DFT results

Zn2MgO3(11-20) surface [P-3m1], 6.0 Å thick / r2SCAN / VBM depth below vacuum: 5.1 eV